Q: What does r2SCAN meta-GGA give for an O atom (bonded to 3 In; 3.94 Å from the defect) at interstitial H (charge -1; as H on metal; nearest metals In at 1.9 Å, In at 2.2 Å, Ga at 2.8 Å, Zn at 2.9 Å and In at 2.9 Å) in amorphous mixed oxide of indium, gallium and zinc in the atomic proportions 3:1:1 (remark: not checked against measurements; a learned potential made the glass; usually not the lowest form at this charge; without the cell's charged background, about 0.2 eV higher per unit of positive charge; with the core hole its sign may differ)?
A: The O 1s binding energy shift in the initial-state approximation, relative to the O mean in the pristine film is -0.74 eV and the defect-induced initial-state shift in the O 1s binding energy of the same atom is -0.19 eV.

Task: estimate the r2SCAN meta-GGA result for an O atom (bonded to 1 In and 3 Zn; 3.23 Å from the defect) at an O vacancy (charge 0; the missing O was bonded to 3 In and 2 Zn; nearest metals Zn at 1.6 Å, In at 1.9 Å, In at 2.4 Å, Zn at 2.4 Å and In at 2.7 Å) in indium zinc oxide (amorphous, 1 In per 2 Zn) (remark: not checked against measurements; a learned potential made the glass; includes a lasting rearrangement of the glass; with the core hole its sign may differ).
Answer: O 1s binding energy shift in the initial-state approximation, relative to the O mean in the pristine film 0.23 eV and defect-induced initial-state shift in the O 1s binding energy of the same atom 0.00 eV